Calculated properties

compound, space group, method, formation energy from the elements [eV per atom]
Ca5Ga6O14, Cmc21, r²SCAN, -2.59
Ba4Sc3O10, I4/mmm, r²SCAN, -3.03